Calculated properties

InCrTaO6 [P42nm]
functional: r2SCAN+U
mean Bader basin volume (In): 11.3 Å³
mean Bader basin volume (Cr): 6.9 Å³
mean Bader basin volume (Ta): 9.1 Å³
mean Bader basin volume (O): 12.4 Å³

La3CoWO6S3 [P63/m]
functional: DFT (r2SCAN)
nearest neighbours (W–O): 1.93 Å
nearest neighbours (Co–S): 2.29 Å
nearest neighbours (La–O): 2.45 Å